Calculated properties

crystal & space group & method & result & experiment \\
\hline
inverse trirutile Mn2O6Te & #136 & r2SCAN+U & electron DOS effective mass 14 m_e; NC (300 K) 1.3e+21 cm^-3; gap to the next-higher conduction band in the same spin channel 0.00 eV; hole mass 4.5 m_e; hole DOS mass mdh 12 m_e; effective density of states in the valence band at 300 K 1.1e+21 cm^-3 & - \\
Zr8O3N2 & C2/m & r2SCAN & main component Vzz of the EFG tensor at N -0.91 ×10²¹ V/m²; N quadrupolar asymmetry parameter ηQ 0.26; N NQCC (absolute value) 0.450 MHz; highest nuclear quadrupole resonance frequency of nitrogen 0.366 MHz & - \\
AgF5Te & #15 & r2SCAN & cell volume per atom 17.9 Å³ per atom & - \\
C13H9BF2N2O & #9 & r2SCAN+rVV10 & E_above_hull 270 meV per atom; E_coh per atom 5.40 eV per atom; mass density 1.58 g/cm³ & - \\
K3Ca2PtO6 (potassium calcium platinum oxide) & #12 & r2SCAN & net magnetization 0.08 μB/atom & - \\
stannous selenide & #42 & r2SCAN+rVV10 & mass density 5.71 g/cm³ & SnSe (orthorhombic, Pnma): density 6.179 g/cm³ (300 K) \\
intermetallic Hf3TcRu2 & #123 & r2SCAN & avg. Bader vol. (Hf) 13.0 Å3; avg. Bader vol. (Tc) 20.7 Å3; avg. Bader vol. (Ru) 21.0 Å3 & - \\
orthorhombic perovskite LaO3Tm & - & r2SCAN & electron effective mass 3.00 m_e & - \\